[binary-encounter-Bethe (BEB) theory on Hartree-Fock orbitals with an ωB97M-V threshold] gaseous TaCl4(Me-amd), name: tetrachloro(N,N'-dimethylacetamidinato)tantalum (remark: not checked against measurements): total electron-impact ionization cross section at 10 eV = 0.174 Å², total electron-impact ionization cross section at 12 eV = 0.592 Å², total electron-impact ionization cross section at 15 eV = 3.25 Å², total electron-impact ionization cross section at 20 eV = 9.67 Å², total electron-impact ionization cross section at 30 eV = 19.1 Å², total electron-impact ionization cross section at 50 eV = 27.1 Å²
[binary-encounter-Bethe (BEB) theory on Hartree-Fock orbitals with an ωB97M-V threshold] gaseous VBr3, name: vanadium tribromide (remark: not checked against measurements; its ionization threshold is unsure): total electron-impact ionization cross section at 10 eV = 0.0284 Å², total electron-impact ionization cross section at 12 eV = 0.266 Å²
[binary-encounter-Bethe (BEB) theory on Hartree-Fock orbitals with an ωB97M-V threshold] gaseous SiCpF2, name: (cyclopentadienyl)difluorosilicon (remark: not checked against measurements): total electron-impact ionization cross section at 10 eV = 0.344 Å², total electron-impact ionization cross section at 12 eV = 1.01 Å²
[binary-encounter-Bethe (BEB) theory on G0W0 levels//ωB97X-D3(BJ)] gaseous SiH3(NiPr2), name: (diisopropylamino)silane (DIPAS) (remark: not checked against measurements): total electron-impact ionization cross section at 10 eV = 0.264 Å², total electron-impact ionization cross section at 12 eV = 0.656 Å², total electron-impact ionization cross section at 15 eV = 3.05 Å², total electron-impact ionization cross section at 20 eV = 8.71 Å², total electron-impact ionization cross section at 30 eV = 16.9 Å², total electron-impact ionization cross section at 50 eV = 23.2 Å²
[binary-encounter-Bethe (BEB) theory on G0W0 levels//ωB97X-D3(BJ)] gaseous TeMeBr, name: bromo(methyl)tellurium (remark: not checked against measurements): total electron-impact ionization cross section at 10 eV = 0.627 Å², total electron-impact ionization cross section at 12 eV = 1.65 Å², total electron-impact ionization cross section at 15 eV = 3.83 Å², total electron-impact ionization cross section at 20 eV = 7.08 Å², total electron-impact ionization cross section at 30 eV = 11.0 Å², total electron-impact ionization cross section at 50 eV = 13.3 Å²
[binary-encounter-Bethe (BEB) theory on G0W0 levels//ωB97X-D3(BJ)] gaseous Y(NH2)3, name: triamidoyttrium (remark: not checked against measurements): total electron-impact ionization cross section at 10 eV = 0.519 Å², total electron-impact ionization cross section at 12 eV = 1.57 Å², total electron-impact ionization cross section at 15 eV = 3.48 Å², total electron-impact ionization cross section at 20 eV = 6.57 Å², total electron-impact ionization cross section at 30 eV = 10.4 Å², total electron-impact ionization cross section at 50 eV = 13.6 Å²
[binary-encounter-Bethe (BEB) theory on G0W0 levels//ωB97X-D3(BJ)] gaseous InCl2(StBu), name: (tert-butanethiolato)dichloroindium (remark: not checked against measurements): total electron-impact ionization cross section at 10 eV = 0.0633 Å², total electron-impact ionization cross section at 12 eV = 0.773 Å², total electron-impact ionization cross section at 15 eV = 3.92 Å², total electron-impact ionization cross section at 20 eV = 9.98 Å², total electron-impact ionization cross section at 30 eV = 18.2 Å², total electron-impact ionization cross section at 50 eV = 24.8 Å²
[binary-encounter-Bethe (BEB) theory on G0W0 levels//ωB97X-D3(BJ)] gaseous SiCl3(dmae), name: trichloro(2-dimethylaminoethoxy)silane (remark: not checked against measurements): total electron-impact ionization cross section at 10 eV = 0.134 Å², total electron-impact ionization cross section at 12 eV = 0.563 Å², total electron-impact ionization cross section at 15 eV = 3.29 Å², total electron-impact ionization cross section at 20 eV = 9.58 Å², total electron-impact ionization cross section at 30 eV = 18.8 Å², total electron-impact ionization cross section at 50 eV = 26.4 Å²
[binary-encounter-Bethe (BEB) theory on G0W0 levels//ωB97X-D3(BJ)] gaseous SnMe3(SMe), name: (methanethiolato)trimethyltin (remark: not checked against measurements): total electron-impact ionization cross section at 10 eV = 0.360 Å², total electron-impact ionization cross section at 12 eV = 1.61 Å², total electron-impact ionization cross section at 15 eV = 4.07 Å², total electron-impact ionization cross section at 20 eV = 9.33 Å², total electron-impact ionization cross section at 30 eV = 16.2 Å², total electron-impact ionization cross section at 50 eV = 21.0 Å²
[binary-encounter-Bethe (BEB) theory on Hartree-Fock orbitals with an ωB97M-V threshold] gaseous FeBr2(CO), name: dibromo(carbonyl)iron (remark: not checked against measurements; its ionization threshold is unsure): total electron-impact ionization cross section at 10 eV = 0.00650 Å², total electron-impact ionization cross section at 12 eV = 0.531 Å²
[binary-encounter-Bethe (BEB) theory on G0W0 levels//ωB97X-D3(BJ)] gaseous AlMe2(OSiMe3), name: dimethyl(trimethylsiloxo)aluminium (remark: not checked against measurements): total electron-impact ionization cross section at 10 eV = 0.00343 Å², total electron-impact ionization cross section at 12 eV = 0.623 Å², total electron-impact ionization cross section at 15 eV = 3.06 Å², total electron-impact ionization cross section at 20 eV = 8.93 Å², total electron-impact ionization cross section at 30 eV = 17.0 Å², total electron-impact ionization cross section at 50 eV = 23.1 Å²
[binary-encounter-Bethe (BEB) theory on G0W0 levels//ωB97X-D3(BJ)] gaseous GeMeCl2, name: dichloro(methyl)germanium (remark: not checked against measurements): total electron-impact ionization cross section at 10 eV = 0.104 Å², total electron-impact ionization cross section at 12 eV = 0.418 Å², total electron-impact ionization cross section at 15 eV = 2.17 Å², total electron-impact ionization cross section at 20 eV = 5.55 Å², total electron-impact ionization cross section at 30 eV = 9.97 Å², total electron-impact ionization cross section at 50 eV = 13.2 Å²